When Ni(CH2CHCH2)Cp adsorbed on Al/Ni-terminated NiAl(110) precovered with 0.6 Ni(Cp) per nm² (periodic surface cell of 1.64 square nanometres) is calculated with RPBE//rev-vdW-DF2 (remark: the same calculation in rev-vdW-DF2 missed its lab check on clean surfaces; the clean surface's cell may differ in width), the change in adsorption energy from the clean surface (positive if weaker) is 0.12 eV.